Simulation summary

crystal  symmetry  functional  result
tetragonal AgPbPuCl6  #102  r2SCAN+U  mean Bader charge (Ag) 0.66 e; mean Bader charge (Pb) 1.37 e; mean Bader charge (Pu) 2.08 e; mean Bader charge (Cl) -0.68 e
rhombohedral Cs2NaAg3F12  #148  r2SCAN meta-GGA  mean Bader charge (Cs) 0.95 e; mean Bader charge (Na) 0.91 e; mean Bader charge (Ag) 1.52 e; mean Bader charge (F) -0.62 e
tetragonal LiYOTe  #129  r2SCAN meta-GGA  mean Bader charge (Li) 0.86 e; mean Bader charge (Y) 2.16 e; mean Bader charge (O) -1.44 e; mean Bader charge (Te) -1.57 e
monoclinic La4PtN2Te2  #12  r2SCAN+rVV10  mean Bader charge (La) 1.76 e; mean Bader charge (Pt) -1.25 e; mean Bader charge (N) -1.66 e; mean Bader charge (Te) -1.23 e
γ-lithium metaborate  -  r2SCAN meta-GGA  mean Bader charge (Li) 0.89 e; mean Bader charge (B) 2.43 e; mean Bader charge (O) -1.66 e
tetragonal ZrMnCoP2  #119  r2SCAN meta-GGA  mean Bader charge (Zr) 1.71 e; mean Bader charge (Mn) 0.24 e; mean Bader charge (Co) -0.13 e; mean Bader charge (P) -0.91 e
orthorhombic Sr2NiAg  #38  r2SCAN meta-GGA  mean Bader charge (Sr) 1.25 e; mean Bader charge (Ni) -1.22 e; mean Bader charge (Ag) -1.28 e
orthorhombic YFeRu  #74  r2SCAN meta-GGA  mean Bader charge (Y) 1.52 e; mean Bader charge (Fe) -0.27 e; mean Bader charge (Ru) -1.25 e
hexagonal LaCuPb  #194  r2SCAN meta-GGA  mean Bader charge (La) 1.52 e; mean Bader charge (Cu) -0.40 e; mean Bader charge (Pb) -1.13 e
monoclinic Ag2Cr2RhS6  #12  r2SCAN meta-GGA  mean Bader charge (Ag) 0.39 e; mean Bader charge (Cr) 1.41 e; mean Bader charge (Rh) 0.64 e; mean Bader charge (S) -0.71 e
Ho6MnTe2  P-62m  r2SCAN+rVV10  mean Bader charge (Ho) 0.94 e; mean Bader charge (Mn) -2.21 e; mean Bader charge (Te) -1.71 e
Zr2Rh5Sb  Pbam  r2SCAN meta-GGA  mean Bader charge (Zr) 1.75 e; mean Bader charge (Rh) -0.76 e; mean Bader charge (Sb) 0.28 e